gaseous Al(N(CH3)2)3, 10 Pa in 100 Pa of N2 | unimolecular rate theory on r²SCAN-D4//PBE0-D3(BJ) (remark: the same calculation in ωB97M-V missed its lab check on main-group rates; the vapour is mostly oligomers, which may decompose faster; faster routes may be missing) | log10 of the total one-step unimolecular decomposition rate by way of monomers in s⁻¹ (100 °C) -16.1 | log10 of the total one-step unimolecular decomposition rate by way of monomers in s⁻¹ (200 °C) -8.3 | log10 of the total one-step unimolecular decomposition rate by way of monomers in s⁻¹ (300 °C) -3.2 | log10 of the total one-step unimolecular decomposition rate by way of monomers in s⁻¹ (400 °C) 0.4 | temperature at which the total one-step unimolecular decomposition rate by way of monomers reaches 0.01 s⁻¹ 330 °C
gaseous Cu(iPr-amd), 10 Pa in 100 Pa of N2, iPr-amd: N,N'-diisopropylacetamidinate | unimolecular rate theory on r²SCAN-D4//PBE0-D3(BJ) (remark: the same calculation in ωB97M-V missed its lab check on main-group rates; the vapour is mostly oligomers, which may decompose faster; faster routes may be missing) | log10 of the total one-step unimolecular decomposition rate by way of monomers in s⁻¹ (100 °C) -22.4 | log10 of the total one-step unimolecular decomposition rate by way of monomers in s⁻¹ (200 °C) -12.2 | log10 of the total one-step unimolecular decomposition rate by way of monomers in s⁻¹ (300 °C) -6.4 | log10 of the total one-step unimolecular decomposition rate by way of monomers in s⁻¹ (400 °C) -2.8 | temperature at which the total one-step unimolecular decomposition rate by way of monomers reaches 0.01 s⁻¹ 430 °C